Simulation summary

NaBH4 (P42/nmc) by GGA-PBEsol (remark: doubtful) -> volume 8.9 Å³ per atom